DFT results

## Si: silicon with 2 P added and 3 Si removed, structure 647ce8
PBEsol results
energy relative to the starting structure: 0.00 eV